Simulation summary

the gas-phase reaction BHI2 → BI + HI by ωB97M-V//PBE0-D3(BJ) (remark: this method missed its lab check on main-group barriers; the saddle lies below the separated products) → ΔH‡(298 K), single step 328.9 kJ/mol
the gas-phase reaction Sc(Me-amd)3 → Sc(CH3NC(CH2)NCH3)(Me-amd) + HMe-amd, HMe-amd: N,N'-dimethylacetamidine, Me-amd: N,N'-dimethylacetamidinate by r2SCAN-D4//PBE0-D3(BJ) (remark: the same calculation in ωB97M-V missed its lab check on main-group barriers; the saddle lies below the separated products) → ΔH‡(298 K), single step 152.7 kJ/mol
the gas-phase reaction CoCl2 + H2 → CoHCl + HCl by PBE0-D3(BJ) (remark: not checked against measurements; the saddle lies below the separated products; oxidative addition wasn't searched) → one-step enthalpic barrier at 298 K, measured from the isolated reactants 123.0 kJ/mol, S(TS) − ΣS(separated reactants) at 298 K and 1 bar, one step -87 J/(mol K)
gas-phase reaction In(Me-amd) + H2O → In(OH) + HMe-amd, Me-amd: N,N'-dimethylacetamidinato by PBE0-D3(BJ) (remark: not checked against measurements; the saddle lies below the separated products; the reactants first form a complex; the barrier from the reactants' complex may be much higher) → one-step enthalpic barrier at 298 K, measured from the isolated reactants -29.4 kJ/mol, S(TS) − ΣS(separated reactants) at 298 K and 1 bar, one step -163 J/(mol K)
gas-phase reaction TiCp2Me2 + HF → TiCpMe2F + CpH by CCSD(T)//PBE0-D3(BJ) (remark: not checked against measurements; the barrier from the reactants' complex may be much higher) → one-step enthalpic barrier at 298 K, measured from the isolated reactants 85.8 kJ/mol
reaction of IrCl3 with Si2H6 to form Ir(SiH3)Cl2 and SiH3Cl in the gas phase by PW6B95-D3(BJ)//ωB97X-D3(BJ) (remark: not checked against measurements; strong spin-orbit coupling is left out) → activation enthalpy at 298 K relative to the separated reactants on the triplet surface -53.6 kJ/mol
gas-phase reaction Mo(CH2CHCH2)4 → Mo(CH2CHCH2)2 + CH2CHCH2CH2CHCH2 by RPBE//PBE0-D3(BJ) (remark: the same calculation in ωB97M-V missed its lab check on main-group barriers; the products need a change of spin) → ΔH‡(298 K), single step 117.7 kJ/mol
gas-phase reaction WCl5 + Si(OOH)(OSiH3)3 → W(OOSi(OSiH3)3)Cl4 + HCl, second reactant: a molecular model of a hydroperoxide; surface modeled: silica by ωB97M-V//ωB97X-D3(BJ) (remark: not checked against measurements; strong spin-orbit coupling is left out) → doublet TS enthalpy relative to isolated reactants (T = 298 K) 3.7 kJ/mol
the gas-phase reaction InH2(SH) → InH + H2S by ωB97M-V//PBE0-D3(BJ) (remark: not checked against measurements) → one-step activation enthalpy at 298 K 208.0 kJ/mol, one-step activation free energy at 298 K and 1 bar 205 kJ/mol, one-step activation free energy at 500 K and 1 bar 203 kJ/mol, one-step activation free energy at 700 K and 1 bar 202 kJ/mol
the gas-phase reaction B(OEt)3 → B(OH)(OEt)2 + C2H4 by ωB97M-V//PBE0-D3(BJ) (remark: not checked against measurements) → one-step activation enthalpy at 298 K 272.5 kJ/mol, one-step activation free energy at 298 K and 1 bar 268 kJ/mol, one-step activation free energy at 500 K and 1 bar 266 kJ/mol, one-step activation free energy at 700 K and 1 bar 263 kJ/mol
the gas-phase addition WO2Cl2 + Si2H6 → WO(SiH3O)(SiH3)Cl2 by PW6B95-D3(BJ)//ωB97X-D3(BJ) (remark: not checked against measurements) → enthalpic barrier at 298 K from infinitely separated reactants along the singlet reaction path 100.2 kJ/mol
metathesis reaction Rh(CH2CHCH2)3 + SiH(CH3)3 → RhH(CH2CHCH2)2 + Si(CH2CHCH2)(CH3)3 in the gas phase by PBE0-D3(BJ)//ωB97X-D3(BJ) (remark: not checked against measurements) → enthalpic barrier at 298 K from infinitely separated reactants along the singlet reaction path 119.3 kJ/mol